Compound	Symmetry	System	Functional	Remark	Surface energy [J/m²]
Ra2TeF2	I4/mmm	(100) surface, 8.9 Å film	r²SCAN	-	0.71
tetragonal Au2MnMg	#123	(110) face, 11.3 Å film	HSE06	doubtful: it includes the strain energy of another functional's geometry	0.91
MnCo	Pmma	(100) surface, 9.7 Å film	MEAM (force field)	-	1.63
tetragonal Zn4NiZr5	#123	(110) face, 9.2 Å film	SevenNet-0 (machine-learned potential)	-	1.44
Sc3VRu4	P4/mmm	(110) surface, 6.6 Å film	HSE06	doubtful: it includes the strain energy of another functional's geometry	2.36
SrRh2SiGe	P4/nmm	(110) surface, 8.5 Å film	PET-OMat-S (machine-learned potential)	-	0.97
orthorhombic TlRbCsSb	#44	(010) face, 9.3 Å film	optB88-vdW	doubtful: it includes the strain energy of another functional's geometry	0.32
rhombohedral Ga4Co3	#166	(0001) face, 12.8 Å film	PET-OMat-S (machine-learned potential)	-	1.26